Calculated properties

| formula | space group | case | theory | remark | specific surface energy [J/m²] |
|---|---|---|---|---|---|
| Al2PdPt2Zr3Mg | Amm2, #38 | (110) face, film thickness 3.5 Å | r2SCAN+SOC | doubtful: it includes the strain energy of another functional's geometry | 1.79 |